At the DFT-r2SCAN level, interstitial B at the Σ5 (310)[001] symmetric tilt grain boundary in fluorite NiSi2 (most stable interstitial site, one solute atom per 0.92 nm²) (remark: not checked against measurements) shows an interstitial segregation energy with respect to bulk NiSi2 (negative if segregation is exothermic) of -3.47 eV. According to RPBE, interstitial N at the metastable form of the coincidence interface of Si-terminated NiSi2(111) with O-terminated α-quartz SiO2(0001) (solute coverage 1 atom per 0.88 nm², 7:4 coincidence cell, 19.1° rotation, SiO2 strained 2.4% and 2.4%) (remark: not checked against measurements; an idealized interface, with no sites tried inside the SiO2; the partner has distorted; the clean interface may be only metastable) has an E_seg at the most stable site, relative to a bulk NiSi2 interstitial site (negative = bound) of -2.50 eV. According to DFT-PBEsol, interstitial C at the metastable form of the coincidence interface of Si-terminated NiSi2(111) with N-terminated TiN(111) (solute coverage 1 atom per 0.88 nm², 7:12 coincidence cell, 10.9° rotation, TiN strained -2.8% and -2.8%) (remark: not checked against measurements; an idealized interface, with no sites tried inside the TiN; the clean interface may be only metastable) has an E_seg at the most stable site, relative to a bulk NiSi2 interstitial site (negative = bound) of -2.46 eV. According to RPBE, interstitial O at the Si-terminated NiSi2(111) ∥ Ta-terminated WC-prototype TaN(0001) coincidence interface (solute coverage 1 atom per 0.88 nm², 7:12 coincidence cell, 10.9° rotation, TaN strained -1% and -1%) (remark: not checked against measurements; an idealized interface, with no sites tried inside the TaN) has an E_seg at the most stable site, relative to a bulk NiSi2 interstitial site (negative = bound) of -1.88 eV.